| crystal | case | method | remark | initial-state Ga 1s core-level binding energy shift relative to the Ga average in the defect-free film [eV] | initial-state Ga 1s core-level binding energy shift relative to the same atom in the defect-free structure [eV] |
|---|---|---|---|---|---|
| InGaZnO<sub>4</sub> with an amorphous structure | Ga atom (bonded to 4 O; to 5 O without the defect; 2.30 Å from the defect) at an O vacancy (charge 0; the missing O was bonded to 2 Ga and 1 Zn; nearest metals Ga at 2.3 Å, Zn at 2.7 Å, Ga at 3.1 Å, Ga at 3.2 Å and Zn at 3.5 Å) | r²SCAN | not checked against measurements; a learned potential made the glass; includes a lasting rearrangement of the glass; with the core hole its sign may differ | 1.05 | 1.09 |
| amorphous phase of In-Ga-Zn-O with 1:4:1 cation stoichiometry | Ga atom (bonded to 4 O and 1 H; to 4 O without the defect; 1.66 Å from the defect) at interstitial H (charge -1; as H on metal; nearest metals Ga at 1.6 Å, Ga at 1.7 Å, Ga at 2.9 Å, Ga at 3.1 Å and Ga at 3.2 Å) | r²SCAN | not checked against measurements; a learned potential made the glass; usually not the lowest form at this charge; without the cell's charged background, about 0.2 eV higher per unit of positive charge; with the core hole its sign may differ | -0.01 | -0.53 |